Computed values

At the DFT (r2SCAN) level, YRhC₂ [Amm2] shows a L* of 68, an a* (CIELAB colour) of 3, a CIE b* of 4 and a chroma C* of 5. According to DFT (r2SCAN), SrB12H12 [P31c] has a n(B 2p) per atom summed over filled states of 2.4, a DOS-weighted average of E − E_VBM over occupied B 2p states of -2.35 eV, a n(H 1s) per atom summed over filled states of 1.0 and a DOS-weighted average of E − E_VBM over occupied H 1s states of -2.48 eV. According to DFT (r2SCAN), Hf₂Se₃ [C2/m] has a Hf 5d projected DOS at the Fermi level (states/eV per Hf atom) of 0.87 and a Se 4p projected DOS at the Fermi level (states/eV per Se atom) of 0.10. At the DFT (r2SCAN) level, Mg₈Ga₂Ge [C2/m] shows an elastic stiffness constant C11 of 61.6 GPa, an elastic stiffness constant C12 of 23.9 GPa, an elastic stiffness constant C13 of 40.7 GPa, an elastic stiffness constant C22 of 103 GPa, an elastic stiffness constant C23 of 33.6 GPa and an elastic stiffness constant C33 of 63.0 GPa. According to DFT (r2SCAN), BaRhAl6 [P4/mmm] has an interband contribution to ε_2 at 0.5 eV of 51, an interband contribution to ε_2 at 0.75 eV of 41, an interband contribution to ε_2 at 1 eV of 40, an interband contribution to ε_2 at 1.25 eV of 24, an interband contribution to ε_2 at 1.5 eV of 18 and an interband contribution to ε_2 at 2 eV of 16. According to r2SCAN+rVV10, KMnScTe3 [Cmcm] has a n(Te 5s) per atom summed over filled states of 1.8, a DOS-weighted average of E − E_VBM over occupied Te 5s states of -10.54 eV, a n(Te 5p) per atom summed over filled states of 4.8 and a DOS-weighted average of E − E_VBM over occupied Te 5p states of -2.07 eV. At the DFT (r2SCAN) level, AuZn₂ [Pnma] shows an unscreened plasma energy of the conduction electrons of 7.78 eV, a minimum unscreened plasma energy over polarizations of 6.79 eV, a lowest plasmon frequency of 12.34 eV, a Q_LSP (−ε′/ε″) at 633 nm of 0.90, an α_s (opaque sample) of 23 % and a T_lum (film thickness 10 nm) of 27 %. At the r2SCAN+rVV10 level, MgZnBi [C2/m] shows an interband contribution to ε_2 at 3 eV of 23 and an interband contribution to ε_2 at 5 eV of 5.4.